crystal, symmetry, functional, result
CaCu2O4, "I41/a, #88", r2SCAN+U, theoretical density 5.02 g/cc; formation energy with respect to competing phases -44 meV per atom
LiBS3, "P21/c, #14", G0W0 with the Bethe-Salpeter equation (from r2SCAN), energy of the lowest-lying direct excitonic state at the G₀W₀+BSE level 3.11 eV; theoretical binding energy of the exciton associated with the optical gap 0.88 eV